Calculated properties

## Mn$_2$OF$_5$ (space group P1)
HSE06 hybrid DFT results
theoretical minimum vertical gap between the valence and conduction bands: 2.79 eV
ρ: 3.83 g cm⁻³

## LiYS$_2$ (space group R$\bar{3}$m)
r2SCAN+rVV10 results
theoretical VBM–CBM gap: 2.3 eV

## NaBiMo$_2$O$_8$ (space group I$\bar{4}$)
r2SCAN meta-GGA results
ρ: 5.79 g cm⁻³
energy relative to competing phases: -33 meV per atom
E$_{coh}$: 5.16 eV atom⁻¹
experimental value: density = 5.713 g/cm³ (scheelite-type, single crystal, calculated from X-ray cell)

## Na2Ni2SnO6 (space group C2)
r2SCAN meta-GGA results
ρ: 4.98 g cm⁻³
energy relative to competing phases: 36 meV per atom
E$_{coh}$: 4.40 eV atom⁻¹